Calculated properties

ordered In0.8Al0.2P0.8Sb0.2 [Imm2, #44] / DFT-PBEsol (remark: without LO-TO splitting) / ω_max(Γ): 385 1/cm
ordered In0.75Ga0.25P0.75Sb0.25 [Amm2, #38], neutral gallium interstitial (Ga_i), supercell of 32 atoms / hybrid DFT (HSE06) / calculated largest E_g near the Fermi energy: 0.430 eV / calculated energy gap between occupied and unoccupied states: 0.000 eV
Cl6In2MnPb [R-3, #148], neutral vacant indium site (Va_In), 30-atom host supercell, chemical potentials taken from the elemental phases / DFT-PBEsol / formation enthalpy: 1.03 eV
Cd6S5Se [P2/m, #10], phosphorus substituting for sulfur (P_S) (site 3 of 3), site fraction 1/10 / hybrid DFT (HSE06) / calculated energy gap between occupied and unoccupied states: 0.000 eV
CsBeF3 [P212121], (001) surface, 12.9 Å film / DFT (r2SCAN) / E_surf: 0.15 J m-2
Ag5Al3 [C2/m, #12], (100) surface plane, 13.9 Å thin film / DFT (r2SCAN) / mean nearest-neighbour distance: 2.715 angstrom / film thickness measured between the outermost atomic centers: 13.60 angstrom / minimum interatomic distance: 2.657 angstrom
CuSnTi2 [P4/mmm, #123], neutral antisite tin on the titanium sublattice (Sn_Ti), supercell of 32 atoms / DFT (r2SCAN) / density of states within about 0.4 eV of the Fermi energy: 0.839 states/eV per atom
Co2MgV [P4/mmm, #123], neutral vacant vanadium site (Va_V), supercell of 32 atoms / PBEsol+DMFT / highest long-lived on-site d-electron moment in the paramagnetic (PM) phase: 0.300 Bohr magnetons / max. d-shell μ_inst: 1.862 Bohr magnetons
PdSbTi6 [Pm-3, #200] / PET-OMat-S (machine-learned potential) / ΔE_f: -0.38 eV/atom
Cl6KMgSb [P312, #149] / DFT-PBEsol / average high-frequency dielectric constant: 3.145 / isotropically averaged refractive index n(λ → ∞): 1.773 / optical anisotropy Δn (n_e − n_o): -0.168
4H-germanium, substitutional lithium impurity (Li_Ge) (site 2 of 2), with 3.12% lithium / DFT (r2SCAN) (remark: doubtful: the k-mesh, or the interpolation on it, may be too coarse) / average of the 4 shortest interatomic distances from the doping site: 2.451 angstrom
Y8CGe3Te4 [R-3m], neutral Y interstitial, 32-atom cell / DFT (r2SCAN) / largest displacement magnitude among host-lattice atoms: 0.930 angstrom
As2Fe4Sc [P4_2/mnm, #136], (100) surface plane, 10.4 Å thin film / DFT (r2SCAN) (remark: doubtful) / workfunction: 4.74 eV
Cs3Rb2AuBiSb [R3m] / BEEF-vdW / ΔE_f: -0.46 eV/atom
In3Te4 [R-3m], Ga substituting for In (site 1 of 2), 1 in 12 / PET-OMAD-S (machine-learned potential) (remark: doubtful: it includes the strain energy of another functional's geometry) / energy of substitution: 0.28 eV
Au2PtZn [P4mm, #99] / DFT (r2SCAN) / lattice parameter a: 2.891 angstrom / c: 7.609 angstrom
Co5Fe [P4/mmm, #123], (110) surface plane, 3.5 Å thin film / hybrid DFT (HSE06) (remark: doubtful: it includes the strain energy of another functional's geometry) / E_surf: 1.91 J m-2
Zr8Bi [I4/mmm], (001) surface, 8.4 Å film / DFT-PBEsol / E_surf: 1.61 J m-2
Mg5Zn2In [Fmmm], neutral Mg interstitial, 32-atom cell, from the pure elements / DFT-PBEsol (remark: doubtful: the cell, or its vacuum, may be too small for this result) / formation enthalpy: 0.72 eV
Al5Co6Ti [Cmmm, #65], neutral vacant aluminum site (Va_Al) (site 3 of 3), supercell of 36 atoms / hybrid DFT (HSE06) / density of states within about 0.4 eV of the Fermi energy: 0.252 states/eV per atom
CSi11 [Pmm2, #25], neutral vacant silicon site (Va_Si) (site 7 of 7), supercell of 48 atoms / hybrid DFT (HSE06) (remark: doubtful: the moment doesn't fit the electron count, so bands are partly filled on this k-mesh) / calculated energy gap between occupied and unoccupied states: 0.000 eV / total spin magnetic moment of the cell: 1.5 Bohr magnetons / largest on-site spin moment: 0.256 Bohr magnetons
Rb2TeBr3ClI2 [Cm] / hybrid DFT (HSE06) / hole effective mass m_h* harmonically averaged over directions: 1.209 mₑ / enthalpy of mixing ΔH_mix from the I4/m end members Rb2TeBr4I2 and Rb2TeCl4I2: 1.265 meV atom⁻¹
FeTa3 [Pm-3n, #223] / DFT (r2SCAN) / calculated VBM–CBM gap: 0.00 eV
Ba2AuSe [Cmcm], (001) surface, 11.8 Å film / HISS / workfunction: 2.25 eV